Calculated properties

Calculations on CH3OH* dissociation to CH2OH* + H* over the Ru/Si-terminated CsCl-type RuSi(110) slab with rev-vdW-DF2 (remark: this method missed its lab check) yield a forward activation barrier from the adsorbed reactant of 1.13 eV and a transition-state energy referenced to the vapour-phase reactant of 0.54 eV. With RPBE//rev-vdW-DF2, we obtain for the decomposition of adsorbed Al(CH3CH(CH2)CH3)Cl2 to adsorbed AlCl2 and CH3CH(CH2)CH3 on aluminum-terminated Al3Ta(110) a forward activation barrier from the adsorbed reactant of 0.52 eV and a transition-state energy referenced to the vapour-phase reactant of -0.44 eV. Calculations on the reaction Ti(N(CH3)2)3(Cp)* → Ti(N(CH3)2)2(Cp)* + N(CH3)2* on Si-terminated C49-TiSi2(021) (axes a < c < b) with RPBE//rev-vdW-DF2 (remark: the reactant is unbound in this method, so this means little) yield a forward activation barrier from the adsorbed reactant of 1.34 eV. Calculations on the reaction AlH2(acac)* → AlH(acac)* + H* on Ru(0001) (acac: acetylacetonate) with RPBE//rev-vdW-DF2 yield a forward activation barrier from the adsorbed reactant of 0.08 eV and a transition-state energy referenced to the vapour-phase reactant of -2.09 eV.